Computed values

Compound	Case	Functional	Remark	Marcus activation energy for electron capture by the defect in charge state -2 [eV]
bixbyite In2O3	vacancy on the In sublattice adjacent to Zn substituting for In, In sites: CN = 6 to O, d_avg = 2.18 Å, and CN = 6 to O, d_avg = 2.19 Å, M = 0 μB (q = -2), 1 μB (q = -3), metastable at q = -2	HISS	one charge is never the lowest (negative U); a lower electronic state was found; the pair isn't bound at some charges; one vibration describes it poorly; from an extrapolated curve; such barriers missed their lab check, and real ones can be far lower	0.72